First-principles data

r²SCAN gives tetragonal Co7Fe [P4/mmm] a λ at the reflectance dip of 440 nm and a R at the reflectance dip of 52 %.
r²SCAN predicts that rhombohedral Mn2S6ScZr [R3] has a product of resistivity and electron mean free path along the least favourable axis of 68.2 ×10⁻¹⁶ Ω m² and a spin polarization of the current of 100 %.
HSE gives monoclinic Se3TaV [C2/m] a calculated smallest valence-to-conduction band separation at the same k-point of 0.67 eV.
r²SCAN gives rhombohedral PdPt4Zn2 [R-3m] a magnitude of the Zn quadrupole coupling constant of 21.6 MHz and a highest NQR transition frequency for Zn of 6.49 MHz.
r2SCAN+rVV10 gives tetragonal Ga2MnSe4 [P-42m] an energy above hull (E_hull) of 11 meV per atom, an E_coh of 3.66 eV per atom and a D_calc of 4.93 g/cm^3.
r²SCAN gives CuInTiSe3 [Cmcm] a ΔE_f of -0.79 eV per atom.
r²SCAN predicts that trigonal CCr2 [P-31m] (remark: With all its spins parallel, the crystal lies 104 meV per spin above this order in r2SCAN, which is far less than in the model. So its spins don't follow the model, and none of these values can be relied on) has a Curie–Weiss θ of -1490 K.
r²SCAN predicts that orthorhombic CdCsH4K [Cmcm] has a nearest-neighbour Cd–H distance of 1.82 Å, a nearest-neighbour K–H distance of 2.72 Å and a nearest-neighbour Cs–H distance of 3.02 Å.
r²SCAN predicts that hexagonal C2SZr3 [P6_3/mmc] has a reflectivity at 450 nm of 34 %, a reflectivity at 550 nm of 43 %, a reflectivity at 633 nm of 50 % and a reflectivity at 650 nm of 50 %.
r2SCAN+rVV10 gives trigonal BiCl6InMg [P-31c] a nearest-neighbour Mg–Cl distance of 2.51 Å, a nearest-neighbour Bi–Cl distance of 2.72 Å and a nearest-neighbour In–Cl distance of 3.13 Å.
r²SCAN gives tetragonal NbSbSi [P4/nmm] a reflectivity at 450 nm of 56 %, a reflectivity at 550 nm of 49 %, a reflectivity at 633 nm of 47 % and a reflectivity at 650 nm of 48 %.
r²SCAN gives trigonal HfTi2Zn3 [P-3m1] a real permittivity ε′ at 633 nm of -0.23 and an absorptive part ε_2 of the complex permittivity for 633 nm light of 23.
r2SCAN+U gives AlVW2O8 [P2/c] an effective mass of electrons along the crystallographic b axis of 3.0 m_e, a CB effective mass m_e* at 22° from the a* direction of 5.0 m_e and an electron effective mass at 2° from [10−1] of 14 m_e.
r2SCAN+rVV10 shifted to the HSE06 gap predicts that orthorhombic Ba2BeS5Zr [Cmc2_1] has an index of refraction for a-polarized light (589 nm) of 2.70, a refractive index n along [010] at λ = 589 nm of 2.68 and an index of refraction along c at a wavelength of 589 nm of 2.46.
r²SCAN predicts that monoclinic Bi3C3Nb2Sc4 [C2/c] has an occupied Bi 6s band center relative to the Fermi level of -11.66 eV, a n(Bi 6p) per atom summed over filled states of 3.5 and an occupied Bi 6p band center relative to the Fermi level of -3.52 eV.
r²SCAN predicts that scheelite-type F4LiYb has a Pugh's ductility index (B/G) of 2.61, a compressional wave velocity of 4.74 km/s, a v_t of 2.38 km/s, a mean acoustic wave velocity of 2.67 km/s, a characteristic Debye temperature Θ of 352 K and an amorphous limit of the lattice thermal conductivity of 1.0 W/m-K.